Calculated properties

the aqueous cleavage of the Ga-P bond of Ga(OH)2(H2O)-PH2 (a cluster model of GaP) by H3PO4, 6 further explicit waters, etchant at 1 mol/L, a path on which the metal first binds the new group by ωB97M-V/C-PCM//B3LYP-D4 (remark: this method missed its lab check; in ωB97M-V/SMD it lies below a neighboring minimum, so is no barrier from that side; includes the metal's uptake of water; the metal may hold too few waters) → Gibbs energy of the third transition state relative to the separated reactants (Ga-P breaks, 25 °C) -27.4 kJ/mol
Ta(NMe2)5 adsorbed on bare θ-TaN(0001), ending in Ta, adsorbed as the whole molecule, 1.12 per square nanometre by r2SCAN+rVV10 (remark: the surface is metastable, as it has a lower form; at best metastable, as a reacted form is lower in r2SCAN+rVV10) → net Bader charge on the adsorbate -1.12 e, work function change on adsorption -2.29 eV
BAs:S (F-43m, [S] = 2.3×10²¹ cm⁻³, 6.25% of the As sublattice), periodic neutral impurities, r2SCAN lattice of the undoped host, spin-orbit coupling neglected by TASK on r2SCAN geometries (remark: not checked against measurements) → Fermi level above the conduction band edge (undoped host with as many electrons in rigid bands) 0.464 eV, density of states at the Fermi level (undoped host with as many electrons in rigid bands) 8.9e+21 per eV per cm³
free-standing (011) slab of polar orthorhombic (Pca21) ZrO$_{2}$ with 8 cation layers, biaxially strained by -3%, bare surfaces, polar axis [001] by r2SCAN on r2SCAN+rVV10 geometries (remark: not checked against measurements; includes the effect of the field from its faces' net charge; it may have no barrier to the lower form; only metastable) → excess energy per surface area (mean of both faces, relative to the equally strained crystal) 2.001 J/m², energy relative to the bulk monoclinic (P21/c) phase without strain 688.4 meV per cation
4H-silicon carbide, Si$_{C}$-N$_{i}$ pair, 4H polytype, charge +1, C1 symmetry, local vibrational mode: the 3rd highest of 5, in a phonon gap by PBEsol at r2SCAN's lattice (remark: its lab check passed, but had no case like this) → harmonic wavenumber 666 cm-1
free-standing (001) slab of polar orthorhombic (Pca21) ZrO$_{2}$ with 6 cation layers, [001] polar axis, 1×2 in-plane cell, 2 × (OH⁻ added to the positive side, H⁺ to the negative side), 2 × Zr→Y substitution and 1 × O vacancy in each 53 Å² cell, dopants at mid-thickness by LDA on r2SCAN+rVV10 geometries (remark: not checked against measurements; the doped film is only metastable; includes a rearrangement of a face; sensitive to the arrangement of H; its sign can depend on which middle layer the dopants took) → change on doping in the vacuum-level step (polarization's positive face minus polarization's negative face) -1.33 eV
an O vacancy with added 2 F near the interface of SiO2 on Si0.5Ge0.5(001) strained to Si, 0.3 Å into the Si0.5Ge0.5 from interface 1 by r²SCAN (remark: one site in one model; not checked against measurements) → passivation reaction energy (negative if exothermic) exchanging atoms with F2 molecules (Fermi level at mid-gap of Si0.5Ge0.5) -8.29 eV, passivation reaction energy (negative if exothermic) from 2 HF, releasing H2 (Fermi level at mid-gap of Si0.5Ge0.5) -2.65 eV
amorphous oxide of In and Zn in the atomic ratio 1:1, O atom (bonded to 3 In and 1 Zn; 2.86 Å from the defect) at interstitial H (charge +1; as a hydroxyl; nearest metals Zn at 2.3 Å, Zn at 2.3 Å, Zn at 2.6 Å, Zn at 2.9 Å and In at 3.0 Å) by LAK on r2SCAN geometries (remark: such values missed their lab check; a learned potential made the glass) → quadrupole coupling C_Q of ¹⁷O 2.27 MHz
orthorhombic germanium selenide, Ag$_{i}$ center by DD-RSH-CAM → distance from the Ag atom to its nearest neighbour, Ge (charge +1) 2.49 Å, distance from the Ag atom to its nearest neighbour, Ge (charge -1) 2.50 Å
amorphous In-Ga-Zn oxide (In:Ga:Zn = 2:1:1), In atom (with a share of the trapped electrons; neighbours O at 2.11, 2.16, 2.27 and 2.48 Å; nearest metal In at 2.82 Å; 3.01 Å from the defect) at an O vacancy (charge 0; the missing O was bonded to 2 In, 1 Ga and 1 Zn; nearest metals Ga at 2.2 Å, Zn at 2.2 Å, In at 2.3 Å, In at 2.6 Å and In at 3.0 Å) by HSE06 on r2SCAN geometries (remark: such values missed their lab check, which had only other elements; a learned potential made the glass; includes a lasting rearrangement of the glass) → quadrupole coupling C_Q of ¹¹⁵In -391 MHz, field-gradient asymmetry η 0.64
AlEt3 adsorbed on bare hexagonal La2O3(0001), adsorbed as the whole molecule, 0.83 per square nanometre by r2SCAN+rVV10 → deformation energy of the surface 0.29 eV, deformation energy of the adsorbate 0.65 eV, interaction energy of the deformed adsorbate and surface -3.47 eV, nonlocal dispersion term of the adsorption energy -0.62 eV
HfZrO4 (Pc), vacancy of O next to interstitial H, on the O site with 2 Hf + 2 Zr neighbours at a mean 2.19 Å, net spin 1 μB at charge 0 and 0 μB at charge -1, in a metastable form at charge 0 by r²SCAN (remark: one charge is never the lowest (negative U); one vibration describes it poorly; such barriers missed their lab check, and real ones can be far lower) → classical capture barrier from the configuration-coordinate curves (electron capture at charge 0) 0.05 eV, Marcus capture barrier (electron capture at charge 0) 0.05 eV